1. the reaction Al(C2H5)2Br* → Al(C2H5)2* + Br* on Al-terminated Al3Ta(110): rev-vdW-DF2 Al-Br bond length in the transition state (breaking bond) 5.37 Å, imaginary frequency of the transition state (magnitude, rigid slab) 13 cm-1, net QTAIM charge on the adsorbate in the transition state -1.07 e, ZPE(TS) − ZPE(reactant state) -0.01 eV
2. dissociation of Al(N(CH₃)₂)3Br* into Al(N(CH₃)₂)3* and Br* on Al/Sc-terminated Al₃Sc(111): rev-vdW-DF2 Al-Br bond length in the transition state (breaking bond) 2.83 Å, imaginary frequency of the transition state (magnitude, rigid slab) 55 cm-1, net QTAIM charge on the adsorbate in the transition state -1.02 e, ZPE(TS) − ZPE(reactant state) -0.07 eV
3. AlBr₂I(ads) → AlBrI(ads) + Br(ads) on Al-terminated Al₃Ti(110): rev-vdW-DF2 Al-Br bond length in the transition state (breaking bond) 3.06 Å, imaginary frequency of the transition state (magnitude, rigid slab) 45 cm-1, net QTAIM charge on the adsorbate in the transition state -1.37 e, ZPE(TS) − ZPE(reactant state) -0.01 eV
4. the reaction AlBrCl3* → AlCl3* + Br* on Al-terminated γ-TiAl(110): rev-vdW-DF2 Al-Br bond length in the transition state (breaking bond) 2.51 Å, imaginary frequency of the transition state (magnitude, rigid slab) 76 cm-1, net QTAIM charge on the adsorbate in the transition state -1.19 e, ZPE(TS) − ZPE(reactant state) 0.01 eV